HSE06 (partly with r2SCAN force constants) + T-matrix and Boltzmann transport run on 4H-silicon carbide, K_C, 4H, C(h) site, charge state +1, 2 unpaired electrons, free-carrier scattering neglected, directionally averaged (remark: the same calculation in r2SCAN missed its lab check on dopants that give free carriers; the defect's scattering is probably a little low; leaves out scattering by the defect's spin or reorientation; from a small supercell, whose images affect the defect strongly) finished: 300 K lattice thermal conductivity at a defect density of 1E17 cm-3 = 467 W/m·K, κ_ph (T = 300 K, n_def = 1 × 10¹⁸ cm⁻³) = 440 W/m·K, lattice heat conductivity for 1 × 10¹⁹ defects per cubic centimeter at 300 K = 346 W/m·K, lattice thermal conductivity at 300 K for a defect concentration of 1 × 10²⁰ cm⁻³ = 180 W/m·K
r2SCAN + T-matrix and Boltzmann transport run on silicon, Br_Si, defect charge +2, spin moment 1 μ_B, phonon-electron scattering not included (remark: this method missed its lab check on dopants that give free carriers; leaves out scattering by the defect's spin or reorientation; rough, as an atom is too loosely held to be harmonic) finished: 300 K lattice thermal conductivity at a defect density of 1E17 cm-3 = 163 W/m·K, κ_ph (T = 300 K, n_def = 1 × 10¹⁸ cm⁻³) = 154 W/m·K, lattice heat conductivity for 1 × 10¹⁹ defects per cubic centimeter at 300 K = 117 W/m·K, lattice thermal conductivity at 300 K for a defect concentration of 1 × 10²⁰ cm⁻³ = 55.4 W/m·K